| Compound | Symmetry | Functional | Result | expt. |
|---|---|---|---|---|
| Ca2Bi2O5 | P-1 | HSE06 | calculated min. direct gap 3.75 eV | - |
| Ca₃Al₂O₆ (tricalcium aluminate) | R-3, no. 148 | HSE06 | calculated min. direct gap 5.23 eV; mass density 2.99 g cm⁻³; formation energy ΔEcp relative to the most competing phases 42 meV per atom | Ca3Al2O6 (β, Pa-3): density 3.04 g/cm³ |
| MgTeO₃ (magnesium tellurite) | Pbca, no. 61 | HSE06 | calculated min. direct gap 5.09 eV | - |
| LiRuF₆ | R-3, no. 148 | HSE06 | calculated min. direct gap 3.71 eV | - |